Simulation summary

Task: estimate the r²SCAN result for Sr₂CaB₂N₄ (R3̄m).
Answer: electronic part of the relative permittivity at the r²SCAN level 3.95

Q: What does r²SCAN give for La₃MnSi₅ (P6̄2c)?
A: The ρ_calc is 5.14 g/cm³, the energy above the lowest-energy combination of other phases is 24 meV atom⁻¹, the atomisation energy per atom is 4.96 eV atom⁻¹ and the density of states at the Fermi energy is 0.38 per eV per atom.

Task: estimate the r²SCAN result for BiGeSbO₆ (P312).
Answer: total magnetic moment per atom 0.00 μB/atom

Task: estimate the r²SCAN result for HfTaPd₆(101̄1) surface (P6₃/mmc).
Answer: surface energy σ 1.98 J/m2

Task: estimate the PET-MAD result for Pd₅Tl(001) surface (Pmm2).
Answer: machine learning force field (MLFF) energy of nondissociative H₂O adsorption at MLFF-relaxed geometries -0.50 eV

Q: What does r²SCAN give for magnesium selenate (Cmcm)?
A: The formation enthalpy is -1.57 eV atom⁻¹.
When MgSeO4 (phase not stated) is measured, the formation enthalpy is -968.51 kJ/mol (298 K).

Task: estimate the r²SCAN result for Au₉Ti₂₄N₁₆ (Cm).
Answer: ρ_calc 8.70 g/cm³, energy above the lowest-energy combination of other phases 36 meV atom⁻¹, atomisation energy per atom 5.92 eV atom⁻¹ and density of states at the Fermi energy 0.60 per eV per atom

Task: estimate the r²SCAN result for L12 Pt₃Al.
Answer: B_0 248 GPa